DFT results

According to r²SCAN+rVV10, Y/Al co-doped CaTiO₃ perovskite (2 Y replacing Ca and 2 Al replacing Ti per 8 f.u.) (one quasi-random cell, stress-free, space group P1, pseudocubic axes a ≤ b ≤ c) (remark: not checked against measurements; the perovskite cell's tilts and polarity may come from its cation order; includes local shifts around the defects) has a polar displacement parallel to a averaged over titanium sites of 0.015 Å, a mean polar displacement Δ_Ti along b of 0.014 Å and a mean Ti polar displacement ⟨uc⟩ of 0.032 Å.